DFT results

| Compound | Symmetry | Case | Theory | Typical distance from Hf to the nearest Hf [Å] | Typical distance from Hf to the nearest Rh [Å] | Typical distance from Rh to the nearest Rh [Å] |
|---|---|---|---|---|---|---|
| Rh | Fm-3m | randomly placed Hf atoms on Rh sites, 12.0 per 100 lattice sites | PBEsol | 3.00 | 2.64 | 2.65 |